| Formula | Space group | Case | Method | Mg magnetic moment in the lowest-energy configuration [μB] | ΔV_rel (ground state) [Å3] | Shortest Mg-Ti distance in the lowest-energy state [Å] | Shortest Mg-Si distance in the lowest-energy state [Å] |
|---|---|---|---|---|---|---|---|
| Ti3SiC2 | P63/mmc | Mg migration by the interstitial mechanism | r2SCAN | 0 | 16.3 | 2.76 | 2.89 |